Calculations on the yttrium ruthenium germanide YRuGe (Pnma) with r²SCAN yield a colour CIELAB (L*) of 73, a colour CIELAB (a*) of 2, a colour CIELAB (b*) of 0.00 and a colour CIELAB (C*) of 2.